First-principles data

With r2SCAN+rVV10, we obtain for Fr4Sr3CaBi4 in P4/nmm a formation energy of -0.88 eV/atom.
With r2SCAN+D4, we obtain for C14H6N6Se in P-1 a formation energy of 0.15 eV/atom.
With r2SCAN+rVV10, we obtain for Cr2Se3 in C2/c a formation energy of -0.82 eV/atom. Measurements on Cr2Se3 (γ) find a formation enthalpy of -246.7 kJ/mol (298 K).
Calculations on Al2HfN3 in P3m1 with r²SCAN yield a formation energy of -1.67 eV/atom.
Calculations on BaW2O7 in P21/c with r²SCAN yield a formation energy of -2.63 eV/atom.
With r²SCAN, we obtain for Ba2MoS4 in Pnma a formation energy of -1.64 eV/atom.
Calculations on Cu2PtSi in P2_1/m with r²SCAN yield a formation energy of -0.29 eV/atom.
Calculations on Sc3Rh3SiS2 in P-62m with r²SCAN yield a formation energy of -1.32 eV/atom.
With r²SCAN, we obtain for SrRu2Te5 in Pmn2_1 a formation energy of -0.74 eV/atom.
With r²SCAN, we obtain for AgAlTi2O6 in C2/m a formation energy of -2.76 eV/atom.
With r²SCAN, we obtain for ScZr4Ti3Fe16 in R3m a formation energy of -0.21 eV/atom.
Calculations on LaY2P3 in P2_1/m with r2SCAN+rVV10 yield a formation energy of -1.84 eV/atom.
With r²SCAN, we obtain for AuScGeO5 in P-1 a formation energy of -1.91 eV/atom.
With r2SCAN+rVV10, we obtain for Zn4SnO5 in Pca21 a formation energy of -1.61 eV/atom.
Calculations on La2Co4Cu5Ag in Pmmm with r²SCAN yield a formation energy of -0.02 eV/atom.
With r2SCANh, we obtain for Be4Ga2Ge3SiN10 in C2 a formation energy of -0.85 eV/atom.